| Crystal | Symmetry | Case | Theory | Remark | Result |
|---|---|---|---|---|---|
| slab model of the orthorhombic Pca21 Hf0.5Zr0.5O2 (100) surface (free-standing, 6 cation layers) | - | polar along c, Hf and Zr ordered in alternate layers, after adsorption of 4 H2O on each face of the 26 Å² cell | r2SCAN+rVV10 | not checked against measurements | cation interlayer distance d_1,2, counted from the positive polar face 2.625 angstrom; cation interlayer distance d_2,3, counted from the positive polar face 2.622 angstrom; cation interlayer distance d_3,4, counted from the positive polar face 2.623 angstrom; cation interlayer distance d_4,5, counted from the positive polar face 2.622 angstrom; cation interlayer distance d_5,6, counted from the positive polar face 2.627 angstrom |
| a-Al2O3 functionalized with OH at 7.2 groups/nm² | - | N atom (in C12H31N4W; bonded to H, 2 C and W; donating an H bond to O) of reacted W(NtBu)2(NMe2)2 (turned into C12H31N4W (with H from the slab, on O)), surface coverage 0.45 nm⁻² | PBEsol ΔSCF on r2SCAN+rVV10 geometries | not checked against measurements; one small patch, and a learned potential made the glass; the surface is metastable, as it has a lower form; other products may be lower | core-level N 1s binding-energy shift (relative to N bonded to 2 C and W in gaseous W(NtBu)2(NMe2)2) 1.70 eV |
| surface reaction MoF6* + Si* → MoF5* + SiF* on the Si-terminated Mo5Si3(110) surface | - | - | rev-vdW-DF2 | the saddle is only one stage's, and another may be higher; DFT didn't follow the whole path | transition-state Mo–F bond length for the bond being broken 1.92 angstrom; forming F-Si bond distance at the TS 2.66 angstrom; modulus of the imaginary harmonic frequency of the transition structure on a rigid slab 49 cm^-1; net Bader charge of the adsorbate at the transition state -0.80 e; ZPE correction to the forward barrier -0.02 eV |
| isolated neutral Mn–Ru atom pair | - | lowest of the calculated electronic states | scalar-relativistic r2SCAN | - | ε_HOMO(R = 1.2 Å) -3.67 eV; ε_HOMO(R = 1.3 Å) -3.72 eV; ε_HOMO(R = 1.4 Å) -2.40 eV; ε_HOMO(R = 1.5 Å) -2.67 eV; ε_HOMO(R = 1.6 Å) -3.41 eV; ε_HOMO(R = 1.8 Å) -3.94 eV |
| CH2C(C)CH2 adsorbed on the N termination of epsilon-TaN(10-11) | - | - | RPBE//rev-vdW-DF2 | the same calculation in rev-vdW-DF2 missed its lab check | E_form using CH4 gas and H2 gas as references 4.59 eV |
| amorphous SiO2 with 4.1 OH per nm² | - | reaction O-H* + HfI4 → O-HfI3* + HI at a full inhibitor layer of trimethoxy(propyl)silane (bound by Si(nPr)(OMe)3 + H* → SiC5H13O2* + CH4O; 2.8 per nm²), less one molecule per cell,, 1.45 nm² cell, gas at 10 Pa | transition-state theory on rev-vdW-DF2//r2SCAN+rVV10 | not checked against measurements; one patch of a glass that a learned potential made; the slab has a lower form; with estimated vibrations | base-10 logarithm of the per-site net rate in s⁻¹ at 150 °C, assuming no competing reactions 3.9; base-10 logarithm of the per-site net rate in s⁻¹ at 250 °C, assuming no competing reactions 3.6; base-10 logarithm of the per-site net rate in s⁻¹ at 350 °C, assuming no competing reactions 3.0 |
| non-polar orthorhombic (Pbcn) HfO2 with Zr on 75% of the cation sites, with the dopants filling adjacent cation planes in turn, normal to the polar phase's a axis | - | unstrained Zr24Hf8O64 supercell | r2SCAN+rVV10 | - | effective coordination number of zirconium 5.8; average bond length of Zr 2.095 angstrom; effective coordination number of hafnium 5.8; average bond length of Hf 2.085 angstrom; effective coordination number of oxygen 2.9; average bond length of O 2.092 angstrom |
| amorphous InGaZnO4 | - | In atom (with a share of the trapped electrons; neighbours O at 2.06, 2.22, 2.28 and 2.31 Å; nearest metal Ga at 2.62 Å; 1.58 Å from the defect) at an O vacancy (charge 0; the missing O was bonded to 2 In and 2 Ga; nearest metals In at 1.6 Å, Ga at 2.0 Å, Ga at 2.4 Å, In at 2.6 Å and Zn at 2.9 Å) | r2SCAN ΔSCF | not checked against measurements; a learned potential made the glass | In 3d chemical shift in binding energy, referenced to the average of all In sites in the defect-free film -0.27 eV |
| a free-standing (100) film of 8 cation layers cut from tetragonal (P42/nmc) ZrO2 | - | indexed on a 3.6 × 3.6 × 5.2 Å cell, with 4 H2O taken up on each face per 37 Å² cell | r2SCAN+rVV10 | not checked against measurements | E_rel w.r.t. monoclinic P21/c bulk and H2O(g) at 0 K -80.1 meV per cation; bulk energy of the parent phase with respect to monoclinic P21/c bulk 60.9 meV per cation |
| amorphous In-Ga-O with In:Ga = 1:1 | - | Ga atom (bonded to 4 O; 3.25 Å from the defect) at an O vacancy (charge +2; the missing O was bonded to 3 In; nearest metals In at 1.9 Å, In at 2.3 Å, In at 2.4 Å, In at 3.1 Å and Ga at 3.2 Å) | DFT-r2SCAN | such values missed their lab check; a learned potential made the glass | ⁷¹Ga NMR quadrupolar coupling parameter C_Q -14.7 MHz; quadrupolar asymmetry parameter ηQ 0.32 |
| Ni5Ga3Sn2 | Cmcm, #63 | r2SCAN-relaxed structure, a < c < b | DFT-r2SCAN | - | specific Sharvin conductance, (111) plane 0.681 ×10¹⁵ S/m² |
| slab model of the tetragonal HfO2 (101) surface (P42/nmc, free-standing, 6 cation layers) | - | indices referred to a 3.6 × 3.6 × 5.2 Å cell, clean surfaces, 1 Be substituting for Hf and 1 O vacancy per 45 Å² surface cell, dopants in the top cation layer | PBEsol on r2SCAN+rVV10 geometries | the same calculation in r2SCAN+rVV10 missed its lab check; the doped film is only metastable; the doped film is only metastable with the dopants in the middle | segregation energy from the film's middle (negative if favorable) -1.893 eV per Be |